First-principles data

Calculations on LaFeCo₂ (R3̄m, #166) with DFT-r2SCAN yield a unit-cell parameter a of 4.086 Å, a lattice parameter c of 15.27 Å, a ρ_calc of 7.053 g cm⁻³ and an avg. NN distance r_NN of 2.507 Å.

With HSE12, we obtain for LiInAs (P3̄m1, #164) (on the lattice of LiInP) a calculated E_g of 0.90 eV.